{"formula": "AgBeGaTe3", "sg": "Cc", "xc": "r2SCAN+rVV10", "decomposition energy (negative if stable) [meV atom⁻¹]": 22, "cohesion energy [eV per atom]": 3.27}
{"formula": "Pd8AsS7", "sg": "P1", "xc": "DFT (r2SCAN)", "average volume per atom [Å³ per atom]": 18}
{"formula": "Li2Mg3SnP4", "sg": "P-42m, #111", "xc": "DFT (r2SCAN)", "incompressibility [GPa]": 56}
{"formula": "TbHSe", "sg": "P-6m2", "xc": "DFT (r2SCAN)", "modulus of rigidity (G) [GPa]": 68, "Young's modulus (Y) [GPa]": 163}
{"formula": "Ni8Co3Mn3O16", "sg": "C2/m, #12", "case": "element: Co, temperature: 1500, vacancies: 0", "xc": "PET-OMat, by classical dynamics", "log10 of the Co tracer diffusivity (or its upper bound) at 1500 K in the defect-free crystal from universal MLIP molecular dynamics [cm²/s]": -6.14}
{"formula": "Ba6ZnSnO2", "sg": "Imm2, #44", "xc": "DFT (r2SCAN)", "calculated bandgap [eV]": 0.0}
{"formula": "Mn2Co2Ni2SnGe", "sg": "Pmmm", "xc": "DFT (r2SCAN)", "modulus of rigidity (G) [GPa]": 82, "Young's modulus (Y) [GPa]": 212}
{"formula": "AgTaWO6", "sg": "R3, #146", "xc": "hybrid DFT (HSE06)", "average volume per atom [Å³ per atom]": 13}
{"formula": "ReCo", "sg": "P-6m2, #187", "xc": "DFT (r2SCAN)", "formation energy [eV per atom]": 0.2}
{"formula": "Ca2NiCuAs2", "sg": "P-6m2, #187", "xc": "hybrid DFT (HSE06)", "magnetic moment [Bohr magnetons per atom]": 0.0}
{"formula": "Cu2ZnSiTe4", "sg": "Pc, #7", "case": "(110)-oriented surface", "xc": "DFT (r2SCAN)", "γ_surf [J/m2]": 0.3}
{"formula": "Y2Bi4O8Te", "sg": "P4/mmm, #123", "xc": "HSE06 with spin-orbit coupling", "calculated bandgap [eV]": 0.5}